Computed values

## MgTi2O4 (P-4m2)
PBE results
shear modulus: 63 GPa
Young's modulus: 168 GPa

## cubic CaMg₃ intermetallic (Pm-3m), ISPIN = 1
PBE results
shear modulus: 16 GPa
Young's modulus: 40 GPa